Compound & Space group & Functional & Result \\
\hline
Br5 Cs2 Pd1 & Cmcm, orthorhombic & r2SCAN+rVV10 & crystal density 4.41 g cm⁻³; formation energy ΔE_cp relative to the most competing phases 35 meV atom⁻¹; energy of cohesion 2.92 eV per atom; electronic density of states at the Fermi level N(E_F) 0.32 per eV per atom \\
Be3RhN3 & P63/mmc & r2SCAN & crystal density 5.25 g cm⁻³; formation energy ΔE_cp relative to the most competing phases 296 meV atom⁻¹; energy of cohesion 5.03 eV per atom \\